First-principles data

Li₂IrSn (space group No. 216) / r²SCAN+rVV10 / shear modulus 37 GPa / Young's modulus 100 GPa
BaInAs (space group No. 62) / r²SCAN+rVV10 / formation energy -1.01 eV per atom
NbFe (space group R-3m) / DFT-r2SCAN / largest atomic moment 2.73 μB / magnetisation 0.00 T / size of the spin polarisation at Fermi level 0.00 % / lead of parallel spins over the best other order -39 meV per magnetic atom
Ag6MnF12 (space group R-3), (01-12) surface / DFT-r2SCAN / work function 6.51 eV